Simulation summary

Calculations on φ-AgIn2 (space group I4/mcm, tetragonal) (uniaxially strained by -0.75% along [001]) with PBEsol yield a D(E) averaged from about 0.2 eV below to about 0.2 eV above EF of 0.393 states/eV per atom.

With r²SCAN, we obtain for NaBa3Ta2O9 (space group P-3m1, trigonal) (+3.6% [1-100]/[11-20] shear strain) a D(E) averaged from about 0.4 eV below to about 0.4 eV above EF of 0.639 states/eV per atom, an E_strained − E_unstrained of 3.675 meV/atom and a τ of 2.248 GPa.